{"formula": "α-cristobalite SiO₂(101) surface with 4.9 single silanol groups per nm²", "case": "surface O atom (bonded to H and Si, and to Hf of the adsorbate; donating an H bond to O; level with the adsorbate-free surface's top heavy atom) beside the adsorbed product of the step O-HfCl3* + H2S → O-HfCl2(SH)* + HCl (earlier: HfCl4 binds at O-H and loses Cl as HCl), coverage 0.61 × 10¹⁴ cm⁻²", "xc": "PBEsol ΔSCF on r2SCAN+rVV10 geometries", "remark": "its lab check passed, but had no case like this; the product may have lower forms", "BE(O 1s) relative to E_vac of the surface prior to adsorption (single-line experimental calibration) [eV]": 539.34, "binding energy offset of the oxygen 1s photoemission peak from the substrate's own peak [eV]": 1.39}
{"formula": "bare α-Al2O3(0001)", "case": "surface O atom (bonded to 5 Al; 2.2 Å below the adsorbate-free surface's top heavy atom; one of 2 alike) beside reacted ZrCp(NMe2)3 (split into C6H18N3Zr (on Al and O) and C5H5 (on Al)), coverage 0.73 per nm²", "xc": "HSE06 ΔSCF on r2SCAN+rVV10 geometries", "remark": "its lab check passed, but had no case like this; other products may be lower", "BE(O 1s) relative to E_vac of the surface prior to adsorption (single-line experimental calibration) [eV]": 535.52, "binding energy offset of the oxygen 1s photoemission peak from the substrate's own peak [eV]": 0.28}
{"formula": "am-HfO₂ with a surface OH concentration of 6.7 per nm²", "case": "surface O atom (bonded to 3 Hf; 3.9 Å below the adsorbate-free surface's top heavy atom) beside intact adsorbed Zr(NMe2)4, coverage 0.84 × 10¹⁴ cm⁻²", "xc": "PBEsol ΔSCF on r2SCAN+rVV10 geometries", "remark": "its lab check passed, but had no case like this; one small patch, and a learned potential made the glass; at best metastable, as a reacted form is lower; a bond of the surface opens", "BE(O 1s) relative to E_vac of the surface prior to adsorption (single-line experimental calibration) [eV]": 534.40, "binding energy offset of the oxygen 1s photoemission peak from the substrate's own peak [eV]": -0.12}